Computed values

| Crystal | Space group | System | Functional | Remark | Result |
|---|---|---|---|---|---|
| isolated Cu adatom at a close-packed step edge of Mo(110) | - | - | PBEsol | the same calculation in r2SCAN+rVV10 missed its lab check on barriers | hopping activation energy on the upper side of the step, on the terrace 0.263 eV; Ed for hopping along the lower side of the step edge 0.367 eV; step-down diffusion barrier via the hopping mechanism, relative to the upper-edge site 0.563 eV; ES barrier for descent by hopping, E_saddle(step) − E_saddle(terrace) 0.395 eV; activation energy for step descent via the exchange mechanism, starting at the upper edge 1.012 eV; Ehrlich–Schwoebel barrier for exchange (step-descent saddle energy minus terrace saddle energy) 0.844 eV |
| substitutional Zr–S vacancy complex, with Zr at the Mo site, in freestanding monolayer 2H-MoS2 | - | - | HSE06 | not checked against measurements | formation energy when neutral (from hcp Zr, bcc Mo and α-S) 2.31 eV |
| bare, unpassivated (10-10) AlN | - | C atom (bonded to H, 2 C and Ru; one of 5 alike) of intact adsorbed RuCp2, coverage 1.08 per nm² | r2SCAN+rVV10 | partly dissociated, with a bond stretched by over 18% | d(C–H) 1.08 Å; r(C-C) 1.43 Å; d(C–Ru) 2.14 Å; vertical offset Δz from the highest non-H atom of the pre-adsorption surface 3.8 Å |
| amorphous InGaZnO_x (In/Ga/Zn molar ratio 1/3/6) | - | O atom (of a hydroxyl; neighbours Zn at 2.03 Å (which has 4 O), Zn at 2.11 Å (5 O), In at 2.28 Å (5 O); H at 1.002 Å; 1.0 Å from the defect) at interstitial H (charge +1; as a hydroxyl; nearest metals Zn at 2.4 Å, Zn at 2.5 Å, Zn at 2.7 Å, Ga at 2.9 Å and In at 2.9 Å), 1 eV broadening, energy scale calibrated to ZnO's measured peak | r2SCAN with half a core hole | not checked against measurements; a learned potential made the glass | absorption cross-section at the only O K-edge peak 1.48 Mb |
| F-covered monoclinic HfO2(-111), 18.3 F atoms/nm² | - | reaction Hf* + F* + CH3COOH(g) → Hf(CH3COO)* + HF(g) at a top Hf atom (originally bonded to already come out onto the surface, 6.3 Å from its site, and has 6 F), in a rebuilt form of the surface, 1.31 nm² cell | ωB97M-V//r2SCAN+rVV10 | not checked against measurements; a state may be metastable; the surface has many rebuilt forms, and lower ones may exist; the surface is metastable, as it has a lower form | energy of reaction for ligand uptake -0.35 eV |
| pair of neutral Li and Ir atoms in vacuum | - | lowest electronic state found | scalar-relativistic r2SCAN | - | HOMO eigenvalue at an interatomic distance of 0.9 Å -5.00 eV; HOMO eigenvalue at an interatomic distance of 1 Å -4.81 eV; HOMO eigenvalue at an interatomic distance of 1.1 Å -4.59 eV; HOMO eigenvalue at an interatomic distance of 1.2 Å -4.36 eV; HOMO eigenvalue at an interatomic distance of 1.3 Å -5.24 eV; HOMO eigenvalue at an interatomic distance of 1.4 Å -5.43 eV |
| non-crystalline Ga2O3 | - | O atom (bonded to 3 Ga; 2.75 Å from the defect) at an O vacancy holding one H (charge +1; as H on metal; the missing O was bonded to 3 Ga; nearest metals Ga at 1.8 Å, Ga at 1.8 Å, Ga at 2.6 Å, Ga at 3.1 Å and Ga at 3.4 Å) | HSE06 on r2SCAN geometries | such values missed their lab check; a learned potential made the glass | C_Q(¹⁷O) 6.70 MHz |
| gas-phase ion-pair formation e⁻ + Al(SiMe3)Cl2 → AlCl2⁻ + SiMe3⁺ + e⁻ | - | - | B2GP-PLYP-D3(BJ)//ωB97X-D3(BJ) | not checked against measurements | thermochemical threshold Eth(0 K) 6.99 eV |
| the gas-phase reaction Ag(NEtMe) → AgH + MeN=CHMe | - | - | r2SCAN-D4//PBE0-D3(BJ) | not checked against measurements | ΔH_298K for the reaction 28.7 kJ/mol |
| bare Ru(0001) | - | reaction Ru(EtCp)2 → C14H17Ru* + H* (by C-H scission; Ru(EtCp)2 = bis(ethylcyclopentadienyl)ruthenium) at a full inhibitor layer of pivalic acid (bound by tBuCOOH → C5H9O2* + ½ H2; 3.8 per nm²), 1.57 nm² cell | optB88-vdW//r2SCAN+rVV10 | not checked against measurements; the inhibitors move aside, over an unknown barrier | ΔEr for forming the adsorbed products from the non-interacting reactants 0.11 eV |
| gas-phase dissociative ionization e⁻ + SiH(NHMe) → Si(NHMe)⁺ + H + 2 e⁻ | - | - | B2GP-PLYP-D3(BJ)//ωB97X-D3(BJ) | not checked against measurements | thermochemical threshold Eth(0 K) 9.71 eV |
| the gas-phase reaction Pb(NH2)4 → Pb(NH2)3 + NH2 | - | - | a collision-limit estimate on ωB97M-V//PBE0-D3(BJ) | not checked against measurements | upper limit of log10 k∞ (k∞ in s⁻¹) at 200 °C -4.4; upper limit of log10 k∞ (k∞ in s⁻¹) at 300 °C -0.4; upper limit of log10 k∞ (k∞ in s⁻¹) at 400 °C 2.4 |
| surface reaction HF_ad → F_ad + H_ad on the Al termination of γ-TiAl(110) | - | - | r2SCAN+rVV10//rev-vdW-DF2 | not checked against measurements; the slab's lower magnetic state isn't used | reaction energy at infinite separation of the adsorbed species -1.86 eV |
| gaseous RhH(chd)⁻ | - | doublet, anion of: (1,3-cyclohexadiene)hydridorhodium | ωB97X-D3(BJ) | - | zero-point energy EZP 3.491 eV |
| pair of neutral S and Ge atoms in vacuum | - | lowest electronic state found, spin-unrestricted | scalar-relativistic r2SCAN | - | S² expectation value at an internuclear distance of 1.1 Å 0.00; S² expectation value at an internuclear distance of 1.2 Å 0.00; S² expectation value at an internuclear distance of 1.3 Å 0.00; S² expectation value at an internuclear distance of 1.4 Å 0.00; S² expectation value at an internuclear distance of 1.5 Å 0.00; S² expectation value at an internuclear distance of 1.6 Å 0.00 |
| cubic cobalt monosilicide | No. 198 | stoichiometric crystal | r2SCAN + transition-state theory with r2SCAN vibrations | this method missed its lab check on diffusion in compounds; a lower path may exist | Ea(Df.u., 300 °C) for net transport of whole formula units, non-tracer 3.38 eV; base-10 logarithm of the diffusion coefficient for net transport of the compound as whole formula units, non-tracer, in cm²/s, at 100 °C -46.3; base-10 logarithm of the diffusion coefficient for net transport of the compound as whole formula units, non-tracer, in cm²/s, at 300 °C -30.4; base-10 logarithm of the diffusion coefficient for net transport of the compound as whole formula units, non-tracer, in cm²/s, at 400 °C -26.0; D0 for net transport of whole formula units (not tracer) 0.2 cm²/s; formula-unit diffusion activation volume for net mass transport, not tracer diffusion 2.02 atomic volumes |
| (Be, O)-codoped rock-salt Al0.67Sc0.33N with 8.33% of the cations replaced by Be and 8.33% of the anions by O | - | stress-free, one quasi-random Al28Sc16Be4N44O4 cell | r2SCAN | not checked against measurements | a-axis lattice parameter 4.218 Å |
| InGaZnO4 | P2/m | vacancy of Ga next to a vacancy of O, Ga and Zn ordered in rows, charge -1, on the O site with 2 Ga at 1.88 to 2.15 Å and 2 Zn at 1.97 Å | r2SCAN | - | average partial charge from Bader analysis of 2 oxygen atoms 2.4 Å away from the defect center -1.25 e; Bader charge of one Ga atom 2.7 Å from the defect center 1.86 e; Bader charge of one O atom 2.7 Å from the defect center -1.26 e; average partial charge from Bader analysis of 2 zinc atoms 2.7 Å away from the defect center 1.29 e; Bader charge of one O atom 2.8 Å from the defect center -1.26 e; average partial charge from Bader analysis of 2 oxygen atoms 3.0 Å away from the defect center -1.29 e |
| amorphous InGaZnO_x (In/Ga/Zn molar ratio 1/1/2) | - | Zn atom (bonded to 4 O; 3.95 Å from the defect) at an O vacancy (charge 0; the missing O was bonded to 2 Ga and 1 Zn; nearest metals Ga at 1.5 Å, Ga at 1.8 Å, Ga at 3.2 Å, Zn at 3.3 Å and Zn at 3.4 Å) | HSE06 on r2SCAN geometries | such values missed their lab check; a learned potential made the glass; includes a lasting rearrangement of the glass | C_Q(⁶⁷Zn) -17.6 MHz |
| Si–O scission (cluster: Si(CH3)(OH)2-OH, model for: low-k SiCOH, etchant: aq. F⁻) | - | 3 further explicit waters, etchant at 1 mol/L, associative path | ωB97M-V/C-PCM//B3LYP-D4 | this method missed its lab check | complexation free energy at 25 °C (reactant complex minus separated reactants) 1.2 kJ/mol; Gibbs energy of activation Δ‡G for TS1 measured from the isolated reactants (formation of the Si-F bond, 25 °C) 54.5 kJ/mol; ΔG of the adduct intermediate with respect to the separate reactants at 25 °C 38.3 kJ/mol; Gibbs energy of the Si–O cleavage/H-transfer transition state TS2 at 25 °C relative to the reactants at infinite separation 75.1 kJ/mol; Gibbs free energy of the product complex relative to the separated reactants at 25 °C 23.9 kJ/mol |
| decomposition of adsorbed cyclo[CH2CH2CH2CHCHCH] to adsorbed 1,3-cyclohexadiene and adsorbed H on Rh(211) | - | chd: 1,3-cyclohexadiene | harmonic transition-state theory on rev-vdW-DF2 | this method missed its lab check on barriers | log10 of the forward rate constant in s⁻¹ at 200 °C 10.8; log10 of the forward rate constant in s⁻¹ at 300 °C 11.1; log10 of the forward rate constant in s⁻¹ at 400 °C 11.4; log10 of the reverse rate constant in s⁻¹ at 300 °C, per site at unit coverages 7.1 |
| dissociation of C4H6O4 into H⁺ and C4H5O4⁻ in aqueous solution | - | ligand, in any protonation state: succinate | r2SCAN-D4/SMD//B3LYP-D4 with 12 explicit outer waters | the method's mean absolute error on like measurements is 2.0 log units | −log Ka at 25 °C 3.8 |
| gas-phase dissociative electron attachment e⁻ + Ir(EtCp)2 → Ir(EtCp) + EtCp⁻ | - | - | B2GP-PLYP-D3(BJ)//ωB97X-D3(BJ) | not checked against measurements | thermochemical threshold Eth(0 K) 3.21 eV |
| Si(001)-2×1 with adsorbed H on all spectator sites | - | band of the symmetric Si-H stretch of SiH3 bonded to Si (one mode per cell) at the reacting site after the step Si2H6(g) → SiH3* + SiH3* (at neighbouring atoms of two dimers in one row (bare Si and bare Ge)), 2.4 nm² cell | rev-vdW-DF2 | the product may have lower forms | mean length of the bonds involved in the stretch 1.498 Å |
| WCl⁻ + Cl dissociation channel of electron attachment to an isolated WCl2 molecule | - | - | B2GP-PLYP-D3(BJ)//ωB97X-D3(BJ) | not checked against measurements; a ground state's spin is unsure | thermochemical threshold Eth(0 K) 3.04 eV |
| hydroxylated α-cristobalite SiO2(101) with 4.9 single silanols per nm² | - | reaction OH* + MeSO3H → O3SMe* + H2O (surface group's replacement), 1.63 nm² cell | rev-vdW-DF2//r2SCAN+rVV10 | not checked against measurements | reactant adsorption energy (negative if bound) -0.93 eV; E(separated products) − E(separated reactants) -0.23 eV; E(separated products, best site found) − E(separated reactants) -0.28 eV; reaction energy from separated reactants to adsorbed products, before desorption -0.72 eV; desorption energy of the volatile product 0.49 eV |
| Pt(111)/w-Al0.67Sc0.33N(0001)/Pt(111) capacitor in short circuit | - | 8 cation planes thick, ordered alloy with zigzag chains of the rarer cation, fcc Pt strained to fit the film, abrupt single-domain model, with Si in place of all the outermost cations at its top interface, polarized toward the top interface, planes counted from the interface that the polarization points away from | r2SCAN+rVV10 | not checked against measurements; an electrode reconstructed | out-of-plane polar cation–anion displacement in cation layer 7 0.55 Å; out-of-plane polar cation–anion displacement in cation layer 8 0.82 Å |
| gaseous As(NCO)3 | - | name: tris(isocyanato)arsine | ωB97M-V//ωB97X-D3(BJ) | - | arsenic 4p content of the orbital containing the added electron in the relaxed negative ion 73 %; nitrogen 2p content of the orbital containing the added electron in the relaxed negative ion 11 %; oxygen 2p content of the orbital containing the added electron in the relaxed negative ion 9 %; carbon 2p content of the orbital containing the added electron in the relaxed negative ion 6 %; root-mean-square (RMS) radius of the orbital occupied by the extra electron in the geometry-optimized anion 2.1 Å |
| GaAs(110) slab with 2.2 HF per nm² adsorbed on its originally bare surface | - | reaction HF(g) → HF(surface, split or whole), 1.35 nm² cell | RPBE//r2SCAN+rVV10 | r2SCAN+rVV10 missed its lab check on metals | mean energy of reaction for building up this coverage from zero -0.57 eV; mean ΔE_rxn from 0.7 nm⁻² up to this coverage -0.61 eV |
| the reaction Co(CO)2* → Co(CO)* + CO* on Al/Co-terminated CoAl(110) | - | - | harmonic transition-state theory on r2SCAN+rVV10//rev-vdW-DF2 | the same calculation in rev-vdW-DF2 missed its lab check on barriers; the energy of spin polarization is rev-vdW-DF2's; the slab's lower magnetic state isn't used | log10 of the forward rate constant in s⁻¹ at 200 °C 7.9; log10 of the forward rate constant in s⁻¹ at 300 °C 8.8; log10 of the forward rate constant in s⁻¹ at 400 °C 9.4; log10 of the reverse rate constant in s⁻¹ at 300 °C, per site at unit coverages 9.3 |
| F-doped silicon oxide (SiOF) with 7 at.% F (amorphous Si36F8O68 model) | - | reaction Si-F + HF → Si-F + HF of one molecule with one Si-F bond, at one 1.58 Å bond picked for a low transition state, with the attacked Si bonded to F at 1.58, O at 1.60, O at 1.61 and O at 1.61 Å, and the leaving F to Si at 1.58 Å, the 1st of 2 such, at the transition state | r2SCAN+rVV10 | the glass is a bond-switching model | wavenumber of the imaginary mode with the remaining glass immobilised 488 cm⁻¹; leaving-group distance d(Si–F_lg) at the attacked Si 1.83 Å; Si–F_mol distance at the attacked Si 1.88 Å; distance of the transferred hydrogen atom from the molecule's fluorine atom 1.17 Å; d(F_leaving–H_transferred) 1.16 Å |
| wurtzite Al0.75Sc0.25N with 8.33% Zn and 8.33% Si on the cation sublattice | - | stress-free, one quasi-random Al28Sc12Si4Zn4N48 cell, single domain | HSE06 | the same calculation in r2SCAN+rVV10 missed its lab check | piezoelectric modulus d33 13.4 pm/V; piezoelectric modulus d31 -5.0 pm/V; piezoelectric modulus d15 -2.9 pm/V; effective piezoelectric coefficient d33,f of a clamped film along c 8.41 pm/V |